According to DFT (r2SCAN), In3AlP3Bi [No. 6] has a mean distance from the Bi site to its 4 nearest neighbours of 2.760 Å.
According to hybrid DFT (HSE06), Sn2CrTe2F2 [No. 115] (remark: not the ground state) has a largest spin moment on one atom of 3.820 μB.
At the DFT (r2SCAN) level, Ga5Al3As8 [Cm] shows a shortest distance from As to its first shell of neighbours of 2.449 Å and a longest distance from As to its first shell of neighbours of 2.468 Å.
According to DFT (PBEsol), Ba4Cu [Fdd2] has a formation energy of 0.03 eV per atom.